First-principles data

Within HSE06 hybrid DFT, the (001) facet of Au2Pd3Sn2 (space group No. 12) (13.0 Å film) is found to have a mean density of states in a window of roughly ±0.2 eV centred on EF of 0.296 states/eV per atom.
NaAg2Cl3 (space group No. 139) was studied in r2SCAN meta-GGA, where its conduction-band effective mass equals 0.33 m_e.
The (100) facet of SrMgAg (space group No. 129) (11.3 Å film) was studied in r2SCAN meta-GGA, where its mean distance to the closest neighbouring atom equals 3.005 Å, its film thickness (nucleus to nucleus) equals 9.157 Å and its shortest nearest-neighbor distance equals 2.797 Å.
The (100) facet of RbMgSb (space group No. 129) (17.0 Å film) was studied in GGA-PBEsol, where its electron affinity (EA) equals 2.6 eV.
Within GGA-PBEsol, a neutral S vacancy (next to 1 Al, 2 Cr and 1 Zn) in ZnCrAlS4 (space group Imma) (28-atom cell, from the pure elements) is found to have a defect formation enthalpy ΔHf of 3.6 eV.
Ag substituting for Rh (14-fold site) in Y2Rh5As2 (space group P4/mmm) (1 in 20) was studied in LAK (remark: doubtful: it includes the strain energy of another functional's geometry), where its substitution energy equals 0.3 eV.
Within r2SCAN meta-GGA, the (101) facet of Tb2BiO2 (space group No. 139) (3.7 Å film) is found to have a mean density of states in a window of roughly ±0.2 eV centred on EF of 0.342 states/eV per atom, a spin polarization P close to the Fermi level of -15.44 % and a maximum local spin moment of 5.817 μB.
A neutral silver vacancy (V_Ag) in Ag2CuTiS4 (space group No. 121) (40-atom cell, from the pure elements) was studied in SOGGA (remark: doubtful: it includes the strain energy of another functional's geometry), where its defect formation enthalpy ΔHf equals 1.3 eV.